DFT results

amorphous Ga-Zn oxide (Ga:Zn = 2:1), Ga atom (neighbours O at 1.90, 1.95, 1.95 and 2.01 Å; H at 1.59 Å; nearest metal Ga at 2.92 Å; 1.59 Å from the defect) at interstitial H (charge -1; as H on metal; nearest metals Ga at 1.6 Å, Zn at 2.5 Å, Zn at 3.0 Å, Zn at 3.1 Å and Zn at 3.2 Å) | LAK ΔSCF on r2SCAN geometries (remark: not checked against measurements; a learned potential made the glass; usually not the lowest form at this charge; without the cell's charged background, about 0.2 eV higher per unit of positive charge) | Ga 2p core-level binding energy shift relative to the Ga average in the defect-free film -0.78 eV
amorphous mixed oxide of indium, gallium and zinc in the atomic proportions 2:1:2, Ga atom (with a share of the trapped electrons; neighbours O at 1.94, 1.96 and 1.97 Å; nearest metal Zn at 2.61 Å; 1.34 Å from the defect) at an O vacancy (charge 0; the missing O was bonded to 2 Ga and 1 Zn; nearest metals Ga at 1.3 Å, Zn at 1.9 Å, Ga at 2.7 Å, Zn at 2.8 Å and In at 3.4 Å) | HSE06 ΔSCF on r2SCAN geometries (remark: not checked against measurements; a learned potential made the glass; includes a lasting rearrangement of the glass) | Ga 2p core-level binding energy shift relative to the Ga average in the defect-free film -0.46 eV
amorphous mixed oxide of indium, gallium and zinc in the atomic proportions 5:1:6, Ga atom (neighbours O at 1.79, 1.81, 1.89 and 1.92 Å; nearest metal Zn at 2.66 Å), defect-free, melt-quenched sample 6 | LAK ΔSCF on r2SCAN geometries (remark: not checked against measurements; a learned potential made the glass) | Ga 2p core-level binding energy shift relative to the Ga average in the defect-free film -0.21 eV
amorphous oxide of Ga and Zn in the atomic ratio 5:1, Ga atom (neighbours O at 1.87, 1.88, 1.98, 1.98 and 1.99 Å; nearest metal Ga at 2.73 Å), defect-free, melt-quenched sample 5 | LAK ΔSCF on r2SCAN geometries (remark: not checked against measurements; a learned potential made the glass) | Ga 2p core-level binding energy shift relative to the Ga average in the defect-free film -0.05 eV